{"compound": "Ni₅InCu₄Bi₂", "space_group": "Cm, no. 8", "system": "constrained to the Ni₅AgCu₄Bi₂ lattice", "method": "DFT (PBEsol)", "density of states within about 0.4 eV of the Fermi energy [states/eV per atom]": 0.547}
{"compound": "Ag₅Al₄", "space_group": "Immm, no. 71", "method": "DFT (r2SCAN)", "mean atomic volume [Å^3/atom]": 16}
{"compound": "SbAl₄PAs₄", "space_group": "Imm2, no. 44", "system": "under 8 GPa", "method": "mBEEF", "calculated energy gap [eV]": 0.0}
{"compound": "Ni₂AgCu₂Al₅", "space_group": "C2/m, no. 12", "method": "EAM (force field)", "remark": "doubtful: it relaxed to a cell whose proportions differ from the given one's by over 8%; without LO-TO splitting", "highest phonon wavenumber at q = 0 (without LO–TO splitting) [cm-1]": 329}
{"compound": "CdBe2HgS4", "space_group": "I-42m", "method": "DFT (r2SCAN)", "hole conductivity effective mass (directional harmonic mean) [m_e]": 0.420}
{"compound": "BaTi2AlO6", "space_group": "Cm", "system": "+1% uniaxial strain along [001]", "method": "MACE-MPA-0 (machine-learned potential)", "mean atomic volume [Å^3/atom]": 11}
{"compound": "Fe₂Pd₃Ni₃", "space_group": "Pmmm, no. 47", "method": "EAM (force field)", "mean atomic volume [Å^3/atom]": 13}
{"compound": "Au₂ZnGeS₄", "space_group": "Pmn2₁, no. 31", "method": "hybrid DFT (HSE06)", "remark": "doubtful", "hole conductivity effective mass (directional harmonic mean) [m_e]": 0.942}
{"compound": "brookite (titanium dioxide)", "system": "uniaxial strain ε = +1.5% along [100]", "method": "DFT (LDA)", "electron effective mass [m_e]": 1.15, "observed": "unstrained TiO2 (anatase, I41/amd): electron mass 1 m_e (single crystal)"}
{"compound": "BaSrInVO₆", "space_group": "F4̄3m, no. 216", "method": "TM", "heat of formation [eV/atom]": -2.6}
{"compound": "RuPtCoAl3", "space_group": "P4mm", "system": "-1.5% biaxial strain in the (001) plane", "method": "DFT (PBEsol)", "calculated energy gap [eV]": 0.0}
{"compound": "Li₇Cu", "space_group": "Fm3̄m, no. 225", "method": "RPA@PBEsol", "remark": "doubtful: it includes the strain energy of another functional's geometry", "heat of formation [eV/atom]": 0.0}
{"compound": "Hf₃TeSeS₄", "system": "two-dimensional structure", "method": "DFT (LDA)", "hole conductivity effective mass (directional harmonic mean) [m_e]": 0.208}
{"compound": "Ga2SiO5", "space_group": "Cmcm", "method": "DFT (PBEsol)", "heat of formation [eV/atom]": -2.2}
{"compound": "RhCu₇", "space_group": "Fm3̄m, no. 225", "method": "DFT (LDA)", "softest optical mode frequency at q = 0 (negative if unstable) [cm-1]": 111.3}
{"compound": "Zn3MgO", "space_group": "Pm-3m", "method": "HSEsol+SOC", "mean atomic volume [Å^3/atom]": 15}
{"compound": "Pb₂MgSnS₄", "space_group": "R3̄m, no. 166", "method": "DFT (r2SCAN)", "electron effective mass [m_e]": 0.29}
{"compound": "H₄Pb₂CuO₄I₂", "space_group": "P4mm, no. 99", "method": "evGW@r²SCAN", "median optical excitation energy [eV]": 10.54}
{"compound": "Sc₃Co₄Si₄", "space_group": "Immm, no. 71", "method": "DFT (PBEsol)", "density of states within about 0.4 eV of the Fermi energy [states/eV per atom]": 0.730}
{"compound": "SnCd4Se4Te", "space_group": "R3m", "system": "+1.6% biaxial strain in the (0001) plane", "method": "PET-MAD-S 1.6 (machine-learned potential)", "ΔE vs. the undeformed cell [meV/atom]": 3.719, "average in-plane stress (σxx + σyy)/2 (tensile > 0) [GPa]": 1.486}
{"compound": "Na₂ScCrO₄", "space_group": "P2/m, no. 10", "method": "SCAN+rVV10", "heat of formation [eV/atom]": -2.8}
{"compound": "MgCd2Hg2S5", "space_group": "R3m", "method": "PET-OMat-S+D3(BJ) (machine-learned potential)", "elastic constant C44 [GPa]": 13.65, "Poisson's ratio (Voigt–Reuss–Hill average)": 0.373, "aggregate compressional wave velocity VP [km s⁻¹]": 3.792, "isotropic aggregate VS [km s⁻¹]": 1.707, "Debye temperature from elastic constants [K]": 196.3}
{"compound": "Ga₃In₃As₄Sb₂", "space_group": "P3m1, no. 156", "method": "PET-OMAD-S (machine-learned potential)", "remark": "without LO-TO splitting", "highest phonon wavenumber at q = 0 (without LO–TO splitting) [cm-1]": 247}
{"compound": "AgAu₂Sb", "space_group": "Pmmm, no. 47", "method": "DFT (r2SCAN)", "remark": "doubtful", "mean Fermi speed [10⁵ m/s]": 11.17}
{"compound": "HfPb₂", "space_group": "Cmcm, no. 63", "method": "DFT (r2SCAN)", "crystal density [g/cc]": 13.14, "average distance from each atom to its closest neighbor [angstrom]": 3.098, "unit cell dimension a [angstrom]": 4.295, "unit-cell edge length b [angstrom]": 15.78, "cell parameter along the c axis [angstrom]": 4.424, "average Pb-site bond length (first coordination sphere) [angstrom]": 3.155}
{"compound": "TiS (titanium monosulfide)", "space_group": "I4₁md, no. 109", "method": "MACE-MPA-0 (machine-learned potential)", "Voigt–Reuss–Hill shear modulus [GPa]": 80.24, "Young's modulus E in the Hill approximation [GPa]": 207.2, "elastic constant C11 [GPa]": 278.1, "elastic constant C12 [GPa]": 138.2, "elastic constant C13 [GPa]": 105.3, "elastic constant C33 [GPa]": 241.2}
{"compound": "CaMg₅As₄", "space_group": "P3̄m1, no. 164", "system": "+2% biaxial strain parallel to (0001), zero out-of-plane strain", "method": "LMBJ", "calculated lowest direct band-gap energy E_dir [eV]": 1.712}
{"compound": "Ru₇Al₃", "space_group": "C2/m, no. 12", "system": "under 4 GPa", "method": "DFT (r2SCAN)", "mean atomic volume [Å^3/atom]": 13}
{"compound": "HgZn₄SSe₄", "space_group": "I4̄m2, no. 119", "method": "Stillinger-Weber (force field)", "mean atomic volume [Å^3/atom]": 23}
{"compound": "V₅Se₂", "space_group": "I4/mmm, no. 139", "method": "rVV10", "heat of formation [eV/atom]": -0.3}
{"compound": "A15 V₃Au", "system": "uniaxial strain ε = +2% along [110]", "method": "DFT (PBEsol)", "density of states within about 0.2 eV of the Fermi energy [states/eV per atom]": 1.742, "ΔE vs. the undeformed cell [meV/atom]": 2.634, "uniaxial tensile stress (negative in compression) [GPa]": 3.251}
{"compound": "BaCaTi2O6", "space_group": "Pmm2", "system": "-1.2% biaxial strain in the (100) plane", "method": "rigid-ion Morse (force field)", "remark": "doubtful", "mean atomic volume [Å^3/atom]": 12}